DFT results

[DFT (PBEsol)] individual ruthenium adatom on a two-monolayer pseudomorphic molybdenum film on W(110) (remark: not checked against measurements; the added element's arrangement is assumed): Ed (hopping, easiest direction) = 0.754 eV
[r2SCAN+rVV10] single copper atom on the (110) face of iridium (remark: this method missed its lab check on barriers; the program warned about an electronic state; the slab's magnetism may be an artefact): Ed (hopping, easiest direction) = 0.654 eV, activation energy for surface diffusion by hopping, second-lowest-barrier direction = 1.261 eV, surface exchange barrier = 1.310 eV
[RPBE] a single Cu adatom on Cu(111) under 3% of biaxial compression (remark: not checked against measurements): Ed (hopping, easiest direction) = 0.038 eV
[DFT (PBEsol)] a single Cl adatom on Ta(110) (remark: the same calculation in r2SCAN+rVV10 missed its lab check on barriers): Ed (hopping, easiest direction) = 0.370 eV
[DFT (PBEsol)] single Mo adatom on Ru(0001) with 0.25 ML Ir substituted into the top layer (remark: not checked against measurements; the added element's arrangement is assumed): Ed (hopping, easiest direction) = 0.655 eV
[RPBE] single W adatom on a 1-ML pseudomorphic W film on Mo(110) (remark: not checked against measurements; the added element's arrangement is assumed): Ed (hopping, easiest direction) = 0.888 eV
[r2SCAN+rVV10] single Cu adatom on Co(0001) with 0.25 ML Ru substituted into the top layer (remark: not checked against measurements; the added element's arrangement is assumed): Ed (hopping, easiest direction) = 0.198 eV
[r2SCAN+rVV10] single nitrogen atom on the (111) face of silver (remark: this method missed its lab check on barriers): Ed (hopping, easiest direction) = 0.281 eV